First-principles data

When gaseous Ru(C6H6)(cod)⁺ (doublet, cation of: (benzene)(1,5-cyclooctadiene)ruthenium) is calculated with ωB97X-D3(BJ), the Hirshfeld charge q(Ru) is 0.41 e, the Hirshfeld charge on the benzene ligand is 0.36 e, the Hirshfeld charge on the 1,5-cyclooctadiene ligand is 0.23 e, the Hirshfeld spin on Ru is 0.72, the Hirshfeld spin population on the benzene ligand is 0.10 and the Hirshfeld spin population on the 1,5-cyclooctadiene ligand is 0.18.
We ran r2SCAN meta-GGA on an Y-on-Ti substitution neighboring a N-on-O substitution in anatase TiO$_{2}$ (charge +1, C1 symmetry, local vibrational mode: the only one, mainly a stretch of O-N) (remark: its lab check passed, but had no case like this) and found that its harmonic ¹⁴N → ¹⁵N isotope shift for the defect N atom is -20.7 1/cm and its change in harmonic vibrational frequency on ¹⁸O labelling of one ¹⁶O lying 1.35 Å from the N of the defect is -28.7 1/cm.
When Sr10Al4Si6O in Immm (r2SCAN structure, axes a < b < c) is calculated with r2SCAN meta-GGA, the ballistic-limit conductance per cross-sectional area, current crossing the (111) plane is 0.117 ×10¹⁵ S/m².
We ran rev-vdW-DF2 on the reaction SiH2Cl2* → SiH2Cl* + Cl* on Si-terminated Mo3Si(110) and found that its breaking Si-Cl bond distance at the TS is 2.72 Å, its magnitude of the TS imaginary frequency with the slab atoms held fixed is 84 1/cm, its net adsorbate charge at the transition state from Bader analysis is -0.86 e and its ZPE(TS) − ZPE(reactant state) is -0.02 eV.
We ran transition-state theory on rev-vdW-DF2//r²SCAN+rVV10 on the reaction PH3(g) → PH2* + H* (dissociative adsorption; PH2 goes to the Si atom and H to the As atom) at the two atoms of one dimer (bare Si and bare As) on bare Si(001)-2×1 surface (2.36 nm² cell) (remark: r2SCAN+rVV10 missed its lab check on barriers; a higher saddle may lie on the way; the adsorbed state is at another site) and found that its log10 of the rate constant in s⁻¹ from the adsorbed state at 400 °C is 4.2, its log10 of the rate constant in s⁻¹ from the adsorbed state at 600 °C is 6.1, its log10 of the rate constant in s⁻¹ from the adsorbed state at 800 °C is 7.3 and its log10 of the rate constant in s⁻¹ from the adsorbed state at 1000 °C is 8.1.
We ran RPBE//rev-vdW-DF2 on surface-bound AlCl on the (111) facet of copper (0.9 nm² cell) (remark: not checked against measurements) and found that its average E$_{ads}$ at 1.1 adsorbates/nm², negative for exothermic adsorption is -1.77 eV, its average E$_{ads}$ at 6.7 adsorbates/nm², negative for exothermic adsorption is -1.73 eV and its average E$_{ads}$ at 10.0 adsorbates/nm², negative for exothermic adsorption is -1.50 eV.
When an Al-on-Ga substitution in zinc-blende GaAs in No. 216 is calculated with r2SCAN meta-GGA, the net atomic charge of Al from Bader analysis, defect charge state 0 is 2.10 e.
We ran r2SCAN meta-GGA on layered hexagonal (held flat) GaN with La on 8.33% of the cation sites (clamped to the wurtzite phase's (0001) plane at +1% biaxial strain, one quasi-random Ga44La4N48 cell) (remark: not checked against measurements) and found that its energy relative to the wurtzite film is 461.7 meV per formula unit.
We ran LDA on r²SCAN+rVV10 geometries on a free-standing (001) film of 6 cation layers cut from θ (C2/m) Al2O3 (indexed on a 11.8 × 2.9 × 5.6 Å cell, 2×1 cell, with 1 NH3 taken up on each face per 34 Å² cell) (remark: not checked against measurements) and found that its specific surface energy (mean of both faces, relative to the crystal and free NH3 at 0 K) is 1.0 J m⁻², its total energy referenced to the bulk alpha phase (corundum structure, R$\bar{3}$c) and isolated NH$_{3}$ molecules (T = 0 K) is 310.5 meV per cation, its energy of the crystal that it was cut from relative to the bulk α (corundum, R-3c) phase is 127.8 meV per cation and its ΔE$_{ads}$ per NH$_{3}$ vs. the bare slab (exothermic if negative) is -3.440 eV.
When the aqueous acid–base equilibrium [Rh(OH)$_{3}$(H$_{2}$O)$_{3}$] ⇌ H⁺ + [Rh(OH)$_{4}$(H$_{2}$O)$_{2}$]⁻ is calculated with r²SCAN-D4/SMD//B3LYP-D4 with no outer waters and a literature proton hydration energy (remark: the same calculation in ωB97M-V/SMD missed its lab check; the method's mean absolute error on like measurements is 4.0 log units), the negative base-10 logarithm of the acid dissociation constant at 25 °C is 11.2.
We ran r²SCAN+rVV10//rev-vdW-DF2 on the reaction SiCl2CH3* → SiClCH3* + Cl* on Si-terminated NbSi2(10-12) (remark: the same calculation in rev-vdW-DF2 missed its lab check) and found that its barrier height from the adsorbed reactant to the transition state is 0.30 eV.
We ran r²SCAN ΔSCF on r²SCAN+rVV10 geometries on a surface O atom (bonded to 3 Mo, and to Si of the adsorbate; 0.3 Å above the adsorbate-free surface's top heavy atom) beside reacted SiMe3(OEt) (split into C3H9Si (on O) and C2H5O (on Mo)) on Mo(110)-(2×1) with 0.5 ML of O in threefold hollow sites (coverage 0.89 per nm²) (remark: its lab check passed, but had no case like this; other products may be lower) and found that its O 1s binding energy (referenced to the Fermi level, calibrated to one measured line) is 531.44 eV.
When an O atom (bonded to 1 In and 3 Zn; 3.32 Å from the defect) at an O vacancy (charge 0; the missing O was bonded to 1 Ga and 2 Zn; nearest metals Ga at 1.5 Å, Zn at 1.6 Å, Zn at 1.7 Å, Zn at 3.2 Å and Ga at 3.3 Å) in amorphous In-Ga-Zn oxide (In:Ga:Zn = 1:1:2) is calculated with r2SCAN meta-GGA (remark: such values missed their lab check; a learned potential made the glass), the ¹⁷O quadrupole coupling constant (C_Q) is -3.08 MHz and the EFG asymmetry parameter η is 0.56.
When the gas-phase reaction AlH2(CH3) → AlH(CH3) + H is calculated with r²SCAN-D4//PBE0-D3(BJ) (remark: not checked against measurements), the ΔH_298K of reaction is 338.2 kJ mol⁻¹.
We ran harmonic transition-state theory on optB88-vdW//rev-vdW-DF2 on the surface reaction NH$_{2}$_ads + O_ads → NH_ads + OH_ads on Al-terminated θ-CuAl$_{2}$(001) (remark: the same calculation in rev-vdW-DF2 missed its lab check on barriers; the saddle has no imaginary mode on a rigid slab) and found that its log10 k$_{fwd}$ (s⁻¹ per site, unit coverages) at 200 °C is -0.1, its log10 k$_{fwd}$ (s⁻¹ per site, unit coverages) at 300 °C is 2.2, its log10 k$_{fwd}$ (s⁻¹ per site, unit coverages) at 400 °C is 3.8 and its log10(k$_{rev}$/s⁻¹) at 300 °C, per site at unit coverages is 6.6.
We ran PBEsol on HSE06 geometries on a substitutional Au impurity in diamond cubic Si (charge 0, spin 1/2, about C1 symmetry, nucleus: Si with 3 Si at 2.30 to 2.36 Å and 1 Au at 2.38 Å, 3.95 Å from the atom with the most spin) (remark: not the lowest state that a search found; the ground state is unsure; rough, as it's sensitive to the k-mesh; the isotropic part lacks core polarization) and found that its isotropic HFCC of ²⁹Si is 0.78 MHz and its axial component b of the ²⁹Si hyperfine tensor (A∥ = a + 2b) is -2.17 MHz.